compound  symmetry  system  method  remark  CBM effective mass [m_e]
KNaAuAsO4  I-4, no. 82  -  PBEsol  doubtful: the gap is so narrow that the bands may be inverted  0.43
Cs5CuSb2  R-3m, no. 166  -  r2SCAN+rVV10  -  0.47
alpha-V2O5  -  -  r2SCAN+rVV10  doubtful: it relaxed to a cell whose proportions differ from the given one's by over 8%  2.68
In3Ga5Se4S4  Pm, no. 6  -  r2SCAN  -  0.21
NaGeP  P63mc, no. 186  -  r2SCAN  -  0.28
Y3Sc2AlN6  C2/m, no. 12  -  r2SCAN+rVV10  doubtful  0.26
In4P3As  P3m1  -  PBEsol+D3(BJ)  doubtful: the gap is so narrow that the bands may be inverted  0.03
Ag4SiSe4  Cm  -  r2SCAN  -  0.24
InAsS3  Immm, no. 71  -  LDA  -  1.00
CrGaSe3  Cmc21, no. 36  -  rev-vdW-DF2  -  0.73
CuP2BiSe6  R-3, no. 148  ultrathin sheet, 2 layers  rev-vdW-DF2  -  0.13
K4As3PH4  P1, no. 1  -  r2SCAN  -  0.45